First-principles data

Within r²SCAN, RbTl₄F₁₂ in Im3̄m is found to have a states at Fermi level with spin-orbit coupling of 0.07 per eV per atom.

Ca₂AuZn₄Si₃ in P4̄m2 was studied in r²SCAN, where its states at Fermi level with spin-orbit coupling equals 0.23 per eV per atom.

Within r²SCAN, V₃PdPt₁₂ in P4/mmm is found to have a states at Fermi level with spin-orbit coupling of 0.98 per eV per atom.

FeIrS₄ in P2₁/c was studied in r²SCAN, where its states at Fermi level with spin-orbit coupling equals 0.55 per eV per atom and its cohesive energy with spin-orbit coupling equals 4.22 eV/atom.

Sr₄Pt₂Ag in R3̄m was studied in r²SCAN, where its states at Fermi level with spin-orbit coupling equals 0.56 per eV per atom.

Within r²SCAN, Y2Ir5InSi2 in P4/mbm is found to have a states at Fermi level with spin-orbit coupling of 0.29 per eV per atom.

Within r²SCAN, ScHf₃Mn₈ in Cm is found to have a states at Fermi level with spin-orbit coupling of 0.66 per eV per atom and a cohesive energy with spin-orbit coupling of 4.14 eV/atom.

NiPt₇Cu₄ in P3̄m1 was studied in r²SCAN, where its states at Fermi level with spin-orbit coupling equals 0.61 per eV per atom and its cohesive energy with spin-orbit coupling equals 4.81 eV/atom.

MgNi₄Au in F4̄3m was studied in r²SCAN, where its states at Fermi level with spin-orbit coupling equals 0.70 per eV per atom.

Ti₄CrAu₃ in P4/mmm was studied in r²SCAN, where its states at Fermi level with spin-orbit coupling equals 0.68 per eV per atom.

Cu₂Au₅ in C2/c was studied in r²SCAN, where its states at Fermi level with spin-orbit coupling equals 0.30 per eV per atom.

Hf₂Fe₃Al in P6₃/mmc was studied in r²SCAN, where its states at Fermi level with spin-orbit coupling equals 0.50 per eV per atom and its cohesive energy with spin-orbit coupling equals 5.25 eV/atom.

Within r²SCAN, Co₂Rh₄Pt₃ in C2/m is found to have a states at Fermi level with spin-orbit coupling of 1.02 per eV per atom and a cohesive energy with spin-orbit coupling of 5.12 eV/atom.

Ni₂Pt₃Ga₃ in P6₃/mcm was studied in r²SCAN, where its states at Fermi level with spin-orbit coupling equals 0.39 per eV per atom.

Within r²SCAN, NiIr₄Ga₅ in P4/mmm is found to have a states at Fermi level with spin-orbit coupling of 0.34 per eV per atom.

Ho₆FeSb₂ in P6̄2m was studied in r2SCAN+rVV10 (remark: 4f levels left out), where its states at Fermi level with spin-orbit coupling equals 0.70 per eV per atom.

NiIr₄ in R3̄m was studied in r²SCAN, where its states at Fermi level with spin-orbit coupling equals 1.01 per eV per atom and its cohesive energy with spin-orbit coupling equals 6.01 eV/atom.

Mg6Ir2Zn in P42/mnm was studied in r²SCAN, where its states at Fermi level with spin-orbit coupling equals 0.30 per eV per atom and its cohesive energy with spin-orbit coupling equals 2.98 eV/atom.

La₈Sb₃Te₄Se in R3̄m was studied in r2SCAN+rVV10, where its states at Fermi level with spin-orbit coupling equals 0.46 per eV per atom.

MnAu₆Zn₁₂ in R3̄ was studied in r²SCAN, where its states at Fermi level with spin-orbit coupling equals 0.24 per eV per atom.

EuAmO₄ in R3̄m was studied in r²SCAN, where its states at Fermi level with spin-orbit coupling equals 0.34 per eV per atom.

Within r²SCAN, CaPtAl₂Si in I4mm is found to have a states at Fermi level with spin-orbit coupling of 0.26 per eV per atom and a cohesive energy with spin-orbit coupling of 4.68 eV/atom.

Y₅Pd₂Te₂ in Cmce was studied in r2SCAN+rVV10, where its states at Fermi level with spin-orbit coupling equals 0.84 per eV per atom.

Within r²SCAN, LaOsSi in P4/nmm is found to have a states at Fermi level with spin-orbit coupling of 0.78 per eV per atom and a cohesive energy with spin-orbit coupling of 6.12 eV/atom.

Y₃Ni₈Sn in R3m was studied in r²SCAN, where its states at Fermi level with spin-orbit coupling equals 0.81 per eV per atom.

Within r²SCAN, LaAu₃Zn in Pnma is found to have a states at Fermi level with spin-orbit coupling of 0.45 per eV per atom.

MnSAt in Pmmn was studied in r2SCAN+rVV10, where its states at Fermi level with spin-orbit coupling equals 0.39 per eV per atom.

ScMn₅Pt₆ in Cmmm was studied in r²SCAN, where its states at Fermi level with spin-orbit coupling equals 0.26 per eV per atom and its cohesive energy with spin-orbit coupling equals 5.07 eV/atom.

Y3Pt7Cu2 in R-3m was studied in r²SCAN, where its states at Fermi level with spin-orbit coupling equals 0.63 per eV per atom and its cohesive energy with spin-orbit coupling equals 5.59 eV/atom.

MnPd₂Cu₂Au in Pmc2₁ was studied in r²SCAN, where its states at Fermi level with spin-orbit coupling equals 0.28 per eV per atom.

TiSb2 in Pnma was studied in r²SCAN, where its states at Fermi level with spin-orbit coupling equals 0.23 per eV per atom.

Within r2SCAN+rVV10, Ag₄SnTe₅ in I4/m is found to have a states at Fermi level with spin-orbit coupling of 0.50 per eV per atom.